We ran r²SCAN on Cu(Mg) in cubic perovskite potassium trifluoromagnesate (1 out of 8) and found that its cell parameter a is 3.987 Å, its average distance from the dopant site to its 6 nearest neighbors is 2.013 Å and its relative change in mean atomic volume is 0.456 %.

We ran PBE+D3(BJ) on a sheet of CaAsTe3 (space group R-3) (1 layer) and found that its IP is 5.5 eV.

We ran PBE+D3(BJ) on a (10-10) slab of trigonal Cu2Al3 (space group P-3m1, No. 164) (film 3.6 angstroms in thickness) (remark: doubtful: the k-mesh, or the interpolation on it, may be too coarse) and found that its D(E) averaged from about 0.2 eV below to about 0.2 eV above EF is 0.571 states/eV per atom.

We ran GGA-PBE on the (001) surface of karrooite (MgTi2O5) (space group Cmcm) (5.1 Å film) and found that its average nearest-neighbor distance is 1.826 Å, its film thickness (nucleus to nucleus) is 4.141 Å and its minimum nearest-neighbour distance is 1.689 Å.

When a (0 1 0) slab of monoclinic Na2CoGaO4 (space group C2/m, No. 12) (film 7.3 angstroms in thickness) is calculated with GGA-PBEsol, the surface energy σ is 1.6 J m⁻².

When a (0 1 0) slab of orthorhombic ordered ThSi0.5Ge0.5 (space group Pmc21, No. 26) (film 11.7 angstroms in thickness) is calculated with r²SCAN, the average nearest-neighbor distance is 2.870 Å, the film thickness (nucleus to nucleus) is 10.24 Å and the minimum nearest-neighbour distance is 2.639 Å.

When Va(Al) (q = 0) (site 2 of 2) in dhcp aluminium (supercell of 48 atoms) is calculated with r2SCAN+D4, the D(E) averaged from about 0.4 eV below to about 0.4 eV above EF is 0.353 states/eV per atom.

When WMoN2 (space group P3m1) is calculated with GGA-PBE, the D(E) averaged from about 0.2 eV below to about 0.2 eV above EF is 0.636 states/eV per atom and the mean carrier speed at the Fermi energy is 3.714 10⁵ m/s.

When the (010) surface of LaTaO4 (space group Cmc21) (7.5 Å film) is calculated with vdW-DF-C09, the IP is 6.3 eV.

When monoclinic ordered W0.75Mo0.25SeTe (space group Pm, No. 6) is calculated with PET-OMat-S+D3(BJ) (machine-learned potential), the arithmetic mean of the Voigt and Reuss shear moduli is 29.96 GPa, the isotropic Young's modulus in the Voigt–Reuss–Hill (VRH) scheme is 74.87 GPa and the Poisson's ratio (Voigt–Reuss–Hill average) is 0.250.

When the (010) surface of HfTiO4 (space group P21/m) (5.5 Å film) is calculated with GGA-PBEsol, the computed electronic band gap is 3.5 eV. In the lab, HfTiO4 (orthorhombic, Pbcn) shows an optical gap of 3.42 eV (film, annealed, indirect allowed transition, XPS Hf:Ti 0.38:0.62, optical absorption).

We ran PBEsol+D3(BJ) on monoclinic Ga2InP2As (space group Cm, No. 8) and found that its computed largest gap near EF is 0.831 eV and its computed energy of the lowest unoccupied state relative to the highest occupied state is 0.831 eV.